Calculated properties

Calculations on Al/Ta co-substituted ZrO₂ (monoclinic, P21/c) with cation fractions of 6.25% and 6.25%, respectively (epitaxially strained to the (001) plane of the polar phase at +2% biaxial strain, in its own lowest-energy orientation, single Zr₂₈Al₂Ta₂O₆₄ SQS) with DFT-r2SCAN (remark: not checked against measurements) yield a calculated band gap (counting any defect levels) of 4.14 eV.

With DD-PBE0 on r2SCAN geometries, we obtain for interstitially incorporated Ir in amorphous Sc₂O₃ (total charge -1, EF halfway between the band edges, sample mean over cells with the metal at each cell's lowest-energy site) (remark: not checked against measurements; a learned potential made the glass) a solution energy (against a free Ir atom) of -2.36 eV.

Calculations on a thermal ALD process for MoSi₂ with a MoOCl₄ dose, then a SiH₃Cl dose, on Mo/Si-terminated tetragonal MoSi₂(110) (doses: 10 Pa for 2 s then 100 Pa for 10 s, with 5 s purges) with a mean-field microkinetic model on optB88-vdW//rev-vdW-DF2 (worse than guessing on published processes) (remark: this model missed its lab check; some by-products' volatility is assumed; no growth of MoSi2, with solid SiO2 favoured; that may be false, as this functional puts deposition too far uphill) yield a net Mo growth per cycle (400 °C) of 0.00 atoms/nm² and a net Si growth per cycle (400 °C) of 0.00 atoms/nm².

With r2SCAN+rVV10, we obtain for cluster of 3 Mg atoms on Ru(0001) (minimum-energy configuration found, non-reacted with the surface) (remark: this method missed its lab check; a much lower form may have been missed; the program warned about an electronic state; the heaped form may be barely stable, or a saddle) a binding energy per atom against isolated adatoms (positive if bound) of -0.09 eV, an energy to detach one atom as an isolated adatom of -0.16 eV, an energy per atom relative to the bulk metal of -0.79 eV and a binding energy per atom against free atoms (positive if bound) of 2.61 eV.

Calculations on the reaction Cu(cyclo[CCHCHCHCH])(P(CH3)3)* → Cu(P(CH3)3)* + cyclo[CCHCHCHCH]* on Al/Cu-terminated η2-CuAl(001) (axes b < c < a) with harmonic transition-state theory on optB88-vdW//rev-vdW-DF2 (remark: the same calculation in rev-vdW-DF2 missed its lab check on barriers) yield a log10 of the forward rate constant in s⁻¹ (200 °C) of 5.2, a log10 of the forward rate constant in s⁻¹ (300 °C) of 6.6, a log10 of the forward rate constant in s⁻¹ (400 °C) of 7.6 and a log10 of the backward rate constant in s⁻¹ (300 °C, per site at unit coverages) of 4.2.

Calculations on an O atom (bonded to 3 Ga; 3.63 Å from the defect) at an O vacancy holding one H (charge +1; as H on metal; the missing O was bonded to 3 Ga; nearest metals Ga at 1.8 Å, Ga at 2.1 Å, Ga at 2.9 Å, Ga at 3.1 Å and Ga at 3.7 Å) in amorphous Ga-Zn oxide (Ga:Zn = 5:1) with LAK on r2SCAN geometries (remark: such values missed their lab check; a learned potential made the glass; includes a lasting rearrangement of the glass) yield a quadrupole coupling C_Q of ¹⁷O of 4.67 MHz.

Calculations on an N atom (in C4H13N2OSn; bonded to 2 C and Sn) of the adsorbed product of the step O-Sn(NMe2)3* + H2O → O-Sn(NMe2)2(OH)* + HNMe2 (earlier: Sn(NMe2)4 binds at O-H and loses NMe2 as HNMe2) on a-InGaZnO₄ (6.9 OH/nm²) (adsorbate coverage of 0.86 per nm²) with r2SCAN+rVV10 (remark: one small patch, and a learned potential made the glass; the surface is metastable, as it has a lower form; the product may have lower forms) yield a shortest bond length N-C of 1.45 Å, a longest bond length N-C of 1.46 Å, a bond length N-Sn of 2.05 Å and a height above the adsorbate-free surface's top heavy atom of 2.3 Å.

With rev-vdW-DF2, we obtain for an ordered monolayer of the amine C10H6F17N (R-NH2 → RNH2*, R = 1H,1H,2H,2H-perfluorodecyl) on bare Cu(110) surface (molecules packed at 3.19 per nm², 2 to a cell) (remark: not checked against measurements) a work function of the uncoated surface of 4.73 eV.

Calculations on interstitial Pd in GaAl7N8 (Cm) (an ordered alloy, in the growth that favours it most, with chemical potentials relative to the elements of -1.05 eV for Pd) with r2SCAN with HSE06 band edges (remark: a lower state may be missing; not checked against measurements) yield a formation energy with Fermi level at valence band top (charge +1) of 6.11 eV, a formation energy with Fermi level at valence band top (charge -1) of 12.77 eV, a formation energy with Fermi level at valence band top (charge -2) of 17.67 eV and a formation energy with Fermi level at valence band top (charge -3) of 23.56 eV.

With r2SCAN+rVV10, we obtain for the clean (001) surface of anatase TiO₂ with 3.1 O nm⁻² exchanged for Br at a ratio of 2 Br per O (cell area 1.28 nm²) (remark: a rebuilt layer, which a real surface needn't reach; from a provisional projection; the starting surface has a lower form) a mean ICOHP of the intact back bonds to O before the modification (surface Ti bonded to 1 Br of the added atoms) of -4.58 eV and a mean ICOHP of the intact back bonds to O after the modification (surface Ti bonded to 1 Br of the added atoms) of -4.69 eV.

With DFT-HSE06, we obtain for a Si atom (bonded to 3 O at 1.66 to 1.70 Å and 1 Si at 2.39 Å; 1.5 Å from the defect's centre; 1.9 Å into the amorphous SiO2 from the interface) at an O vacancy (charge 0; 3.1 Å into the amorphous SiO2 from the interface) in a stack of SiO₂/4H-SiC(112̄0) stack (remark: one small model of the interface) an intrinsic-atomic-orbital (IAO) charge of Si (ground state) of 1.29 e.

Calculations on AlH3(N(CH3)3) adsorbed on Mo(110) precovered with 2.9 (CH3)3CN per nm² (A = 1.75 nm²) with r2SCAN+rVV10//rev-vdW-DF2 (remark: the same calculation in rev-vdW-DF2 missed its lab check on clean surfaces; it may split as it lands; an adsorbed state may be short-lived; the clean surface's cell may differ in width) yield a change in adsorption energy from the clean surface (positive if weaker) of 0.87 eV.